niobium palladium platinum germanide Nb4PdPt3Ge4 (space group Pm, No. 6); r²SCAN; mean distance from Pt to its 4 nearest neighbours: 2.498 Å; mean distance from Pd to its 4 nearest neighbours: 2.478 Å
barium platinum phosphide BaPt2P3 (space group P21/c, No. 14); GGA-PBEsol; mean distance from Pt to its 4 nearest neighbours: 2.332 Å
PdPtSe2O6 (space group P-1); r²SCAN+rVV10; mean distance from Pt to its 4 nearest neighbours: 2.013 Å